DFT results

otherwise bare Si(001)-(2×1), reaction Al(CH3)2* → AlCH3* + CH3* (decomposition of an adsorbed fragment; the group's CH3 moves to a surface Si atom that is three or more bonds from its site, and its Al atom bonds to a surface Si atom that is two bonds from its site) at the two atoms of one dimer (Si-Al(CH3)2 and Si-CH3), 2.36 nm² supercell | r2SCAN+rVV10 (remark: not checked against measurements; the surface rearranged as it relaxed) | best-site reaction energy to the product, among the sites sampled: -1.43 eV